PET-OMAD-S+D3(BJ) (machine-learned potential) run on Sn3N4 [I-43d] finished: lowest optical phonon frequency at Γ (imaginary shown as negative) = 68.73 cm-1
PET-OMAD-S (machine-learned potential) run on MoSSe, sheet finished: lowest optical phonon frequency at Γ (imaginary shown as negative) = 200.1 cm-1
GGA-PBEsol run on antiperovskite Ca3PbO [No. 221], +1% uniaxial strain along [110] finished: lowest optical phonon frequency at Γ (imaginary shown as negative) = 99.71 cm-1
GGA-PBE run on CsCu2Br3 [Cmcm], -3.6% biaxial strain in the (001) plane finished: lowest optical phonon frequency at Γ (imaginary shown as negative) = -25.07 cm-1, average high-frequency dielectric constant = 3.621, polarization-averaged long-wavelength refractive index = 1.903
GGA-PBE run on NbP [P63/mmc] finished: lowest optical phonon frequency at Γ (imaginary shown as negative) = 151.9 cm-1
GGA-PBEsol run on NaCuSe [P4/nmm], +2.4% uniaxial strain along [110] finished: lowest optical phonon frequency at Γ (imaginary shown as negative) = 41.68 cm-1
PBE+rVV10L run on scandium aluminum nitride ScAlN2 [No. 156], on the lattice of GaAlN2 finished: lowest optical phonon frequency at Γ (imaginary shown as negative) = 176.4 cm-1
PBEsol+D3(BJ) run on InGaAs2 [P3m1] finished: lowest optical phonon frequency at Γ (imaginary shown as negative) = 41.50 cm-1
PET-OMat-S (machine-learned potential) run on In6AlP4As3 [No. 160] finished: lowest optical phonon frequency at Γ (imaginary shown as negative) = 27.60 cm-1
rev-vdW-DF2 run on AlPS4 [No. 112], +3% biaxial strain in the (001) plane finished: lowest optical phonon frequency at Γ (imaginary shown as negative) = 68.89 cm-1
SevenNet-l3i5 (machine-learned potential) run on Pt-Cd-Zn compound PtCd2Zn [No. 123] finished: lowest optical phonon frequency at Γ (imaginary shown as negative) = 80.28 cm-1
MEAM (force field) run on Ti [No. 191], +3% biaxial strain in the (10-10) plane finished: lowest optical phonon frequency at Γ (imaginary shown as negative) = 86.91 cm-1
GFN1-xTB (tight binding) run on SnGe4Si [No. 5] finished: lowest optical phonon frequency at Γ (imaginary shown as negative) = 42.60 cm-1
PET-MAD-S 1.6 (machine-learned potential) run on CuPt-ordered In2SbAs finished: lowest optical phonon frequency at Γ (imaginary shown as negative) = 39.18 cm-1
PET-MAD-S 1.6 (machine-learned potential) run on CsAgO [I4/mmm], +1% biaxial strain in the (001) plane finished: lowest optical phonon frequency at Γ (imaginary shown as negative) = 34.00 cm-1
PET-OMat-S (machine-learned potential) run on Fe2Ni3 [P-3m1] finished: lowest optical phonon frequency at Γ (imaginary shown as negative) = -37.61 cm-1
PET-OMAD-S (machine-learned potential) run on Cd4S3Te [No. 166] finished: lowest optical phonon frequency at Γ (imaginary shown as negative) = 50.97 cm-1
GFN1-xTB (tight binding) run on tin silicide SnSi3 [No. 115], on the lattice of GeSi3 finished: lowest optical phonon frequency at Γ (imaginary shown as negative) = 28.99 cm-1
GFN1-xTB (tight binding) run on Si2GeN4 [No. 11], +2% uniaxial strain along [010] finished: lowest optical phonon frequency at Γ (imaginary shown as negative) = 108.8 cm-1
PET-OMat-S+D3(BJ) (machine-learned potential) run on W2Mo2Se5Te3 [No. 156] finished: lowest optical phonon frequency at Γ (imaginary shown as negative) = 14.79 cm-1
MACE-MPA-0 (machine-learned potential) run on TiW [Cmmm], -0.8% biaxial strain in the (010) plane finished: lowest optical phonon frequency at Γ (imaginary shown as negative) = 141.3 cm-1
PBE+D3(BJ) run on tungsten molybdenum oxide WMoO4 [No. 187], -3% biaxial strain in the (0001) plane, other dimensions held finished: lowest optical phonon frequency at Γ (imaginary shown as negative) = 25.24 cm-1
SevenNet-0 (machine-learned potential) run on vanadium silicide VSi2 [No. 139] finished: lowest optical phonon frequency at Γ (imaginary shown as negative) = 187.8 cm-1
PBE+D3 run on Li-Ag-Ga compound LiAg2Ga [No. 225] finished: lowest optical phonon frequency at Γ (imaginary shown as negative) = 101.2 cm-1
GFN1-xTB (tight binding) run on SnSi3C2Ge2 [Cmm2] finished: lowest optical phonon frequency at Γ (imaginary shown as negative) = 26.60 cm-1
GGA-PBEsol run on Pd-Au compound PdAu [No. 166], -0.5% biaxial strain in the (0001) plane finished: lowest optical phonon frequency at Γ (imaginary shown as negative) = 83.56 cm-1
GGA-PBEsol run on fluorite-type CoSi2 [Fm-3m], +1.2% uniaxial strain along [111] finished: lowest optical phonon frequency at Γ (imaginary shown as negative) = 332.9 cm-1
GGA-PBEsol run on wurtzite InSb [No. 186], +2.25% shear strain between [0001] and [11-20] finished: lowest optical phonon frequency at Γ (imaginary shown as negative) = 27.67 cm-1
GGA-PBEsol run on ScSbSeTe2, two-dimensional (2D) nanosheet, +2% biaxial strain in its plane finished: lowest optical phonon frequency at Γ (imaginary shown as negative) = 52.01 cm-1
GGA-PBEsol run on gallium telluride GaTe, two-dimensional (2D) nanosheet, +0.75% biaxial strain in its plane finished: lowest optical phonon frequency at Γ (imaginary shown as negative) = 43.12 cm-1
GGA-PBEsol run on 4H-Ge finished: lowest optical phonon frequency at Γ (imaginary shown as negative) = 42.67 cm-1
PET-OMat-S+D3(BJ) (machine-learned potential) run on WMoS4 [P-6m2], +1% biaxial strain in the (0001) plane finished: lowest optical phonon frequency at Γ (imaginary shown as negative) = 25.65 cm-1